r2SCAN meta-GGA run on amorphous InGaZnO4 of low density (5.24 g/cm³), Ga atom (neighbours O at 1.84, 1.85, 1.90 and 1.91 Å; nearest metal Zn at 3.07 Å; 2.88 Å from the defect) at interstitial H (charge +1; as a hydroxyl; nearest metals In at 2.4 Å, In at 2.6 Å, Ga at 2.9 Å, Ga at 3.0 Å and Zn at 3.2 Å) (remark: not checked against measurements; a learned potential made the glass; without the cell's charged background, about 0.2 eV higher per unit of positive charge; with the core hole its sign may differ) finished: initial-state contribution to the Ga 1s binding energy shift from the average over Ga atoms in the defect-free film = 0.07 eV, initial-state gallium 1s core-electron binding energy minus that of the same atom without the defect = 0.44 eV